Calculated properties

Within MACE-MPA-0 (machine-learned potential), AgAu4Nb [P4/mmm] is found to have a lowest optical-branch frequency at the BZ center (negative for an imaginary mode) of 37.44 cm-1.
Within PET-OMat-S (machine-learned potential), W4Mo3 [R3m] is found to have a lowest optical-branch frequency at the BZ center (negative for an imaginary mode) of 134.1 cm-1.